With LAK on r2SCAN geometries, we obtain for an O atom (bonded to 2 In, 1 Ga and 1 Zn; 3.55 Å from the defect) at an O vacancy (charge +2; the missing O was bonded to 2 In and 2 Zn; nearest metals Zn at 2.2 Å, Zn at 2.7 Å, In at 2.9 Å, Ga at 3.1 Å and Ga at 3.1 Å) in In-Ga-Zn oxide (amorphous, 3:1:1 metal atomic ratio) (remark: such values missed their lab check; a learned potential made the glass) a quadrupole coupling C_Q of ¹⁷O of -2.59 MHz. With r2SCAN+rVV10, we obtain for W(CO)6 adsorbed on the clean Mo(110) surface (intact molecule, surface coverage 0.89 nm^-2) (remark: partly dissociated, with a bond stretched by over 18%) a net Bader charge on the adsorbate of -3.18 e and a work function change on adsorption of 0.29 eV.